DFT results

Task: estimate the PET-OMat-S (machine-learned potential) result for Ti2CoSb (space group P2_1/m).
Answer: E_f -0.40 eV atom⁻¹

Q: What does TM give for Rh6CoNi (space group P4/mmm) ((1,1) superlattice) (remark: doubtful: it includes the strain energy of another functional's geometry)?
A: The E_f is 0.05 eV atom⁻¹.

Task: estimate the GGA-PBEsol result for NbPd2 (space group Immm).
Answer: E_f -0.46 eV atom⁻¹

Q: What does r²SCAN give for Cs2RuI6 (space group Fm-3m) (remark: doubtful: it includes the strain energy of another functional's geometry)?
A: The E_f is -1.04 eV atom⁻¹.

Q: What does LDA give for AgGa2S3Br (space group Cm) (remark: doubtful: it includes the strain energy of another functional's geometry)?
A: The E_f is -0.68 eV atom⁻¹.

Q: What does HSE06 give for BaAuGa (space group Pnma)?
A: The E_f is -0.58 eV atom⁻¹.

Task: estimate the RPA@r2SCAN result for NaSbSe2 (space group R-3m).
Answer: E_f -0.71 eV atom⁻¹

Task: estimate the MS1 result for TiSiO4 (space group I41md) (remark: doubtful: it includes the strain energy of another functional's geometry).
Answer: E_f -2.88 eV atom⁻¹